DFT results

At the HSE level, the complex formed by a Li interstitial defect and As at the N position (Liᵢ–As_N) in gallium nitride (minimum-energy configuration at every charge state) (remark: not checked against measurements) shows a lowest principal value of the elastic dipole (positive if it expands the crystal) (charge +1, Fermi level at the valence band top) of 26.0 eV, a middle principal value of the elastic dipole (positive if it expands the crystal) (charge +1, Fermi level at the valence band top) of 27.4 eV and a highest principal value of the elastic dipole (positive if it expands the crystal) (charge +1, Fermi level at the valence band top) of 28.3 eV. At the r²SCAN level, the complex formed by a P-site vacancy and Se at the P position (VP–SeP) in gallium phosphide (most stable configuration on the diffusion path) (remark: a rival form or path lies close; not checked against measurements) shows a lowest principal value of the elastic dipole (positive if it expands the crystal) (charge -2, Fermi level at the valence band top) of -10.7 eV, a middle principal value of the elastic dipole (positive if it expands the crystal) (charge -2, Fermi level at the valence band top) of 4.3 eV and a highest principal value of the elastic dipole (positive if it expands the crystal) (charge -2, Fermi level at the valence band top) of 4.5 eV. At the HSE level, the complex formed by an In-site vacancy and Sn at the In position (VIn–SnIn) in CuAu-I ordered InGaAs₂ in P-4m2 (atomically ordered alloy, global-minimum geometry for each charge state q) (remark: not checked against measurements) shows a lowest principal value of the elastic dipole (positive if it expands the crystal) (charge -2, Fermi level at the valence band top) of -12.6 eV, a middle principal value of the elastic dipole (positive if it expands the crystal) (charge -2, Fermi level at the valence band top) of -12.4 eV and a highest principal value of the elastic dipole (positive if it expands the crystal) (charge -2, Fermi level at the valence band top) of -6.0 eV. According to DD-r²SCAN, Nb at the Hf position (NbHf) in monoclinic hafnium oxide in P2₁/c (minimum-energy configuration at every charge state) (remark: the supercell may bias an open shell's anisotropy; not checked against measurements) has a lowest principal value of the elastic dipole (positive if it expands the crystal) (charge 0) of -4.1 eV, a middle principal value of the elastic dipole (positive if it expands the crystal) (charge 0) of -1.6 eV and a highest principal value of the elastic dipole (positive if it expands the crystal) (charge 0) of 0.0 eV. According to DD-r²SCAN, the complex formed by Y at the Hf position and P at the Si position (YHf–PSi) in hafnium silicate in I4₁/amd (minimum-energy configuration at every charge state) (remark: the supercell may bias an open shell's anisotropy; not checked against measurements) has a lowest principal value of the elastic dipole (positive if it expands the crystal) (charge +1, Fermi level at the valence band top) of 6.7 eV, a middle principal value of the elastic dipole (positive if it expands the crystal) (charge +1, Fermi level at the valence band top) of 11.3 eV and a highest principal value of the elastic dipole (positive if it expands the crystal) (charge +1, Fermi level at the valence band top) of 17.1 eV. According to HSE, the complex formed by a Zn-site vacancy and Ag at the Zn position (VZn–AgZn) in zinc blende ZnS in F-43m (minimum-energy configuration at every charge state) (remark: not checked against measurements) has a lowest principal value of the elastic dipole (positive if it expands the crystal) (charge -1, Fermi level at the valence band top) of -3.6 eV, a middle principal value of the elastic dipole (positive if it expands the crystal) (charge -1, Fermi level at the valence band top) of 4.7 eV and a highest principal value of the elastic dipole (positive if it expands the crystal) (charge -1, Fermi level at the valence band top) of 5.7 eV. According to GGA-PBEsol, a Be interstitial defect (Beᵢ) in argutite (germanium dioxide) (most stable configuration on the diffusion path) (remark: not checked against measurements) has a lowest principal value of the elastic dipole (positive if it expands the crystal) (charge +2, Fermi level at the valence band top) of 7.2 eV, a middle principal value of the elastic dipole (positive if it expands the crystal) (charge +2, Fermi level at the valence band top) of 10.9 eV and a highest principal value of the elastic dipole (positive if it expands the crystal) (charge +2, Fermi level at the valence band top) of 10.9 eV. According to HSE, S on O's site next to S on O's site in alpha-quartz SiO2 in P3221 (in its lowest form at each charge) (remark: the supercell may bias an open shell's anisotropy; not checked against measurements) has a lowest principal value of the elastic dipole (positive if it expands the crystal) (charge +1, Fermi level at the valence band top) of -1.3 eV, a middle principal value of the elastic dipole (positive if it expands the crystal) (charge +1, Fermi level at the valence band top) of 2.7 eV and a highest principal value of the elastic dipole (positive if it expands the crystal) (charge +1, Fermi level at the valence band top) of 14.3 eV.